Calculated properties

| Crystal | Space group | Method | Result | experiment |
|---|---|---|---|---|
| Sr3Pd2Sn3 | #63 | r2SCAN | real part ε1 of the complex permittivity for 633 nm light 0.04; Im(ε) at 633 nm 15 | - |
| Ca5Ge2As6 | #55 | r2SCAN | mean Bader atomic volume of calcium 14.3 Å^3; mean Bader atomic volume of germanium 19.5 Å^3; mean Bader atomic volume of arsenic 34.4 Å^3 | - |
| Eu4Ir | #141 | r2SCAN | absolute value of the spin moment μS at the Eu site (SOC included) 6.78 μB; absolute value of the spin moment μS at the Ir site (SOC included) 0.27 μB; net spin magnetic moment including spin–orbit interaction 29.14 μB per formula unit | - |
| C18H20N4O4 | #1 | r²SCAN+rVV10 | electron DOS effective mass 8.8 m0; effective DOS Nc (T = 300 K) 6.5e+20 cm⁻³; splitting between the lowest and second-lowest conduction bands 0.88 eV; mh 15 m0; density of states effective mass of holes 10 m0; valence-band effective DOS at 300 K 8e+20 cm⁻³ | - |
| KNO3-IV | - | r2SCAN | formation energy relative to the convex hull 15 meV atom⁻¹; atomization energy per atom 3.88 eV atom⁻¹; density 2.32 g/cm³ | cohesive energy = 1804.1 kJ/mol (enthalpy of atomisation at 298 K), density = 2.11 g/cm³ (α, 289 K) |
| La2AgO4 | #139 | r2SCAN | V/N 15.2 Å³/atom | - |
| ScGeTe3 | #11 | r²SCAN+rVV10 | magnitude of e²qQ/h at the Ge site 16.1 MHz; highest ν_NQR(Ge) 2.64 MHz | - |
| Ba2LaV3O11 | #14 | r²SCAN shifted to the HSE06 gap | direct optical absorption onset E_onset at 1 μm⁻¹ 5.17 eV; calculated E_onset − Eg 0.04 eV; direct optical absorption onset E_onset at 10 μm⁻¹ 5.27 eV; α_dir(589 nm) 0.00 per μm; ideal solar cell efficiency for a 0.5 μm thick absorber with direct absorption only 0.0 % | - |
| MgAl2SnO6 | R3 | r²SCAN shifted to the HSE06 gap | direct optical absorption onset E_onset at 1 μm⁻¹ 5.26 eV; calculated E_onset − Eg 0.10 eV; direct optical absorption onset E_onset at 10 μm⁻¹ 5.91 eV; α_dir(589 nm) 0.00 per μm; ideal solar cell efficiency for a 0.5 μm thick absorber with direct absorption only 0.0 % | - |
| Au2SnF8 | #2 | r²SCAN+rVV10 | valence-band hole effective mass at an angle of 35° to the reciprocal axis a* 8.9 m0; effective mass of holes at 38° to the ac-plane normal 26 m0; hole effective mass at 40° from the normal to the ab plane 31 m0 | - |
| RbLi2TlBr6 | #146 | r²SCAN+rVV10 | E_form -1.29 eV atom⁻¹ | - |
| In4Ga2Bi | Cmmm | r2SCAN | imaginary dielectric function ε2 (interband only) at 0.5 eV 138; imaginary dielectric function ε2 (interband only) at 0.75 eV 88; imaginary dielectric function ε2 (interband only) at 1 eV 56; imaginary dielectric function ε2 (interband only) at 1.25 eV 52; imaginary dielectric function ε2 (interband only) at 1.5 eV 46; imaginary dielectric function ε2 (interband only) at 2 eV 30 | - |
| SrNiPtGe2 | I-4m2 | r2SCAN | G 32.5 GPa; elastic modulus 86.0 GPa; Poisson's coefficient ν 0.32; density 8.53 g/cm³; bulk modulus B 80.0 GPa; universal elastic anisotropy (AU) 1.0 | - |
| Sr2Pt3Zn4Al | #115 | r2SCAN | per-atom electron population of the occupied Pt(5d) states 9.4; Pt 5d-band center vs. EF (occupied states) -3.09 eV; per-atom electron population of the occupied Zn(3d) states 10; Zn 3d-band center vs. EF (occupied states) -7.33 eV; per-atom electron population of the occupied Al(3p) states 2.8; Al 3p-band center vs. EF (occupied states) -2.96 eV | - |
| Sc4Pd3Cu | P4/mmm | r2SCAN | E_form -0.75 eV atom⁻¹ | - |
| ZrAuZn3 | #11 | r2SCAN | E_form -0.32 eV atom⁻¹ | - |
| Rb2Cu2AuBr6 | #12 | r²SCAN+rVV10 | dNN(Cu–Br) 2.32 Å; dNN(Au–Br) 2.60 Å; dNN(Rb–Br) 3.41 Å | - |
| BaNbSbO6 | P-31c | r2SCAN | G 38.1 GPa; elastic modulus 100 GPa; Poisson's coefficient ν 0.32; density 5.23 g/cm³; bulk modulus B 81.7 GPa; universal elastic anisotropy (AU) 1.6 | - |
| Ba2Sr4Ca5 | #12 | r2SCAN | calculated band gap Eg 0.00 eV | - |
| Nb2Mn4Al3C3 | #15 | r2SCAN | per-atom electron population of the occupied C(2p) states 3.3; C 2p-band center vs. EF (occupied states) -4.87 eV | - |
| ordered Sr0.2Ca0.8Se | #12 | HSE06 | calculated band gap Eg 2.97 eV | - |
| Ni9Sn2Ge | #123 | r2SCAN | density of electronic states at εF 0.46 per eV per atom | - |
| ScNiPtSn | F-43m | r2SCAN | absorption cross section per particle volume (C_abs/V) for a small sphere immersed in water, 400 to 700 nm 17 μm²/μm³; absorption cross section per particle volume (C_abs/V) for a small sphere immersed in water, 700 to 1350 nm 7.2 μm²/μm³ | - |
| Fr2KNbTe4 | #121 | r²SCAN+rVV10 | mn* parallel to the (001) plane 0.87 m0; effective mass of electrons along the crystallographic c axis 1.0 m0 | - |
| MgAg3Au2 | #155 | r2SCAN | lightness (L*) 93; CIELAB red-green coordinate a* -1; color parameter b* 7; CIE 1976 a,b chroma 7 | - |
| Cs4UNp3Se8 | R-3m | r²SCAN+rVV10 | magnetic moment per atom 0.94 Bohr magnetons per atom | - |
| MnRh2Ga3 | #123 | r2SCAN | V/N 13.7 Å³/atom | - |
| MnInF3 | P-1 | r²SCAN+U+rVV10 | bulk elastic modulus 37 GPa | - |
| Tl5AcTe4 | #12 | r²SCAN+rVV10 | per-atom electron population of the occupied Tl(6s) states 1.8; occupied Tl 6s band center relative to the valence band maximum -5.08 eV; per-atom electron population of the occupied Tl(6p) states 1.2; per-atom electron population of the occupied Ac(6d) states 1.9; per-atom electron population of the occupied Ac(5f) states 0.4; occupied Ac 5f band center relative to the valence band maximum -2.83 eV | - |
| Hf2PS | R3m | r2SCAN | V/N 17.6 Å³/atom | - |
| C40H24F4N2O8Rh2 | #2 | r²SCAN+rVV10 | bulk elastic modulus 10 GPa | - |
| Sc6Ir5Sn | #71 | r2SCAN | bare Drude plasma energy 3.56 eV; lowest principal unscreened plasma frequency 3.21 eV; lowest plasmon energy 13.43 eV; −ε1/ε2 at 633 nm 0.57; solar absorptance at zero transmittance 40 %; luminous transmittance of a 10 nm thick film 46 % | - |